HSE06 hybrid DFT predicts that the (0 1 0) Cd5S3Se2 surface (Imm2, no. 44) (10.5 Å thick film) has an ionization potential of 6.4 eV.